r2SCAN run on Lu2ZrTaN4 in P2/m finished: mass per unit volume = 11.61 g/cm^3, mean nearest-neighbour (NN) spacing = 2.266 Å, lattice constant a = 5.608 Å, b-axis lattice constant = 3.237 Å, cell parameter along the c axis = 5.662 Å, β (conventional cell) = 109.3 degrees
r2SCAN run on TiPtNiHg in I-4m2 finished: mass per unit volume = 13.68 g/cm^3, mean nearest-neighbour (NN) spacing = 2.764 Å, lattice constant a = 3.993 Å, cell parameter along the c axis = 7.647 Å, mean distance between the mercury site and the 12 closest atoms = 2.784 Å
r²SCAN+D3(BJ) run on Zr2S3Se in Cm finished: mass per unit volume = 5.188 g/cm^3, mean nearest-neighbour (NN) spacing = 2.475 Å, lattice constant a = 7.716 Å, b-axis lattice constant = 6.218 Å, cell parameter along the c axis = 5.928 Å, β (conventional cell) = 126.4 degrees
r²SCAN+rVV10 run on GaBi4Se7 in P-3m1 finished: mass per unit volume = 7.309 g/cm^3, mean nearest-neighbour (NN) spacing = 2.848 Å, lattice constant a = 4.110 Å, cell parameter along the c axis = 22.65 Å, mean distance between the gallium site and the 6 closest atoms = 2.785 Å
r2SCAN run on Mg3Hg3S2Te4 in P3m1 finished: mass per unit volume = 5.571 g/cm^3, mean nearest-neighbour (NN) spacing = 2.661 Å, lattice constant a = 4.447 Å, cell parameter along the c axis = 21.74 Å, mean distance between the magnesium site and the 4 closest atoms = 2.703 Å
r2SCAN run on C6Ge3Si5 in R3m finished: mass per unit volume = 3.931 g/cm^3, mean nearest-neighbour (NN) spacing = 1.893 Å, lattice constant a = 2.971 Å, cell parameter along the c axis = 71.36 Å, mean distance between the carbon site and the 4 closest atoms = 1.791 Å
HSE06+D3 run on Hf2PdS6 in P-1 finished: mass per unit volume = 5.756 g/cm^3, mean nearest-neighbour (NN) spacing = 2.317 Å, lattice constant a = 3.405 Å, b-axis lattice constant = 6.059 Å, cell parameter along the c axis = 9.855 Å, mean distance between the hafnium site and the 7 closest atoms = 2.595 Å
r²SCAN+rVV10 run on CdI2-type nickel dioxide, started as C2/m finished: mass per unit volume = 5.237 g/cm^3, mean nearest-neighbour (NN) spacing = 1.861 Å, lattice constant a = 2.779 Å, cell parameter along the c axis = 4.299 Å, minimum Ni–neighbor distance d_min = 1.861 Å